Simulation summary

Al2 Ba2 Ca1 P4 in P-1, triclinic, Lu atom occupying a Ca lattice site, 1 in 4 by r2SCAN → substitution energy -0.09 eV
marcasite-type ruthenium dinitride, Ni atom occupying a Ru lattice site, 1 in 8 by optB86b-vdW (remark: doubtful: it includes the strain energy of another functional's geometry) → substitution energy 0.12 eV